{"compound": "hydroxylated α-cristobalite SiO₂(101) (single silanols, 4.9 OH/nm²)", "system": "band of the C-C stretch of CH3 bonded to C (mixed with the rock of CH3 bonded to C; the lower in wavenumber of 2 such; 4 modes per cell) at the reacting site after the step O-H* + Hf(NEt2)4 → O-Hf(NEt2)3* + HNEt2, computational cell 1.6 nm² in area", "method": "DFT (PBEsol)", "remark": "the product may have lower forms", "mean length of the stretching bonds [Å]": 1.522}